Computed values

trigonal HfMgN2 [P3m1, No. 156] by HSE (remark: without LO-TO splitting) → top zone-centre optical mode 697 cm^-1
rhombohedral SnZnTe2 [R-3m, No. 166] by PET-OMAD-S (machine-learned potential) (remark: without LO-TO splitting) → top zone-centre optical mode 138 cm^-1
tetragonal AlRh2Mg [P4/mmm, No. 123] by GGA-PBEsol (remark: without LO-TO splitting) → top zone-centre optical mode 365 cm^-1
cubic RuYNaH6 [F-43m, No. 216] by PBE0 (remark: without LO-TO splitting) → top zone-centre optical mode 1892 cm^-1
HfTi3Ga4Sb4 [I4mm] by r²SCAN (remark: without LO-TO splitting) → top zone-centre optical mode 254 cm^-1
monoclinic Nb2TaTe6H3 [Cm, No. 8] by rVV10 (remark: without LO-TO splitting) → top zone-centre optical mode 926 cm^-1
tetragonal In4Ag2Ti [P4/mmm, No. 123] by GGA-PBEsol (remark: without LO-TO splitting) → top zone-centre optical mode 203 cm^-1
Hf2MoCu [P4/mmm] by GGA-PBEsol (remark: without LO-TO splitting) → top zone-centre optical mode 197 cm^-1
tetragonal SnHgCs2Te4 [I-42m, No. 121] by DFT-LDA (remark: without LO-TO splitting) → top zone-centre optical mode 187 cm^-1
tetragonal In4NP2Sb [P-4m2, No. 115] by HSE03 (remark: without LO-TO splitting) → top zone-centre optical mode 389 cm^-1
Zn2Cd3Te5 [I-4m2] by r2SCAN+D3(BJ) (remark: without LO-TO splitting) → top zone-centre optical mode 187 cm^-1
3R-NbSe2 [R3m, No. 160] by optPBE-vdW (remark: without LO-TO splitting) → top zone-centre optical mode 268 cm^-1